Computed values

| formula | symmetry | case | theory | result |
|---|---|---|---|---|
| IrPtBe$_{2}$ | #225 | partner: Cu(111) | r²SCAN+rVV10 | work of adhesion to Cu(111) by r2SCAN+rVV10 3.49 J/m² |
| Lu$_{2}$Hf$_{2}$Ti$_{2}$Ga$_{3}$N$_{3}$ | #36 | partner: Cu(111) | r²SCAN+rVV10 | work of adhesion to Cu(111) by r2SCAN+rVV10 3.99 J/m²; wetting ratio with Cu(111) by r2SCAN+rVV10 1.07 |
| Zr2Ta2GaB6 | P3m1 | - | r²SCAN+rVV10 | work of adhesion to Cu(111) by r2SCAN+rVV10 4.13 J/m² |